Computed values

compound; space group; case; method; CQ(⁶⁹Ga) [MHz]; EFG asymmetry parameter η; net spin within the atom's Voronoi cell [electrons]; s-projected spin magnetization within the atom's PAW sphere [electrons]; PAW-sphere p spin population of the atom [electrons]
wurtzite GaN; P63mc; B on Ga's site next to Zn on Ga's site, charge 0, spin 1/2, about C1 symmetry, nucleus: Ga with 4 N at 1.94 to 1.96 Å, 3.5 Å from the atom with the most spin; HSE06; 3.72; 0.68; -0.002; -0.001; -0.001